{"formula": "ZrPd₃Au₂", "sg": "Cmmm, no. 65", "xc": "MACE-MPA-0 (machine-learned potential)", "cell volume per atom [Å³ per atom]": 17}
{"formula": "Mg₆NiPtPd₄", "sg": "I4/mmm, no. 139", "xc": "optB86b-vdW", "cell volume per atom [Å³ per atom]": 15}
{"formula": "GaAl₂BN₄", "sg": "I4̄, no. 82", "case": "2 GPa", "xc": "PBEsol", "cell volume per atom [Å³ per atom]": 9}
{"formula": "Pb₂CdI₆", "sg": "P3̄1m, no. 162", "case": "(0001) plane strained biaxially by -2.25%", "xc": "rVV10", "cell volume per atom [Å³ per atom]": 40}